Crystal & Space group & Functional & Volumetric mass density [g/cm^3] & Energy relative to the most stable decomposition products [meV atom⁻¹] \\
\hline
Cr2 O6 Re1 Sr1 & R-3 & r²SCAN+U & 5.77 & 89 \\